Computed values

OsRuSi2 in P4/mmm, No. 123
functional: PBEsol
compression modulus: 297 GPa

antifluorite dipotassium telluride
functional: PBEsol
arithmetic mean of the Voigt and Reuss shear moduli: 6.99 GPa
aggregate Young's modulus Y (VRH): 18.03 GPa
C11: 24.09 GPa
C12: 9.41 GPa
C44: 6.76 GPa
Poisson's ratio (Voigt–Reuss–Hill average): 0.290